Simulation summary

Formula; System; Theory; Remark; Result
amorphous Al2O3 with 7.2 OH per nm²; "reaction O-[C4H12NSi]* + MoO2Br2 → O-MoOBr2(O[C4H12NSi])* at a full inhibitor layer of bis(dimethylamino)dimethylsilane (bound by SiMe2(NMe2)2 + H* → SiC4H12N* + C2H7N; 1.8 per nm²), less one molecule per cell,, 1.11 nm² cell"; HSE06-D3(BJ)//r2SCAN+rVV10; "not checked against measurements; one patch of a glass that a learned potential made; other bonds change too; the slab has a lower form"; reaction energy (from the separated reactants to the adsorbed products) -1.17 eV
the reaction Ni(dmap)* → Ni(CH3N(CH3)CHCH(CH3)O)* + H* on Ni/Si-terminated NiSi(111); dmap: 1-dimethylamino-2-propoxide; harmonic transition-state theory on rev-vdW-DF2; this method missed its lab check on barriers; "log10 of the forward rate constant in s⁻¹ (200 °C) -2.1; log10 of the forward rate constant in s⁻¹ (300 °C) 0.5; log10 of the forward rate constant in s⁻¹ (400 °C) 2.4; log10 of the backward rate constant in s⁻¹ (300 °C, per site at unit coverages) 1.2"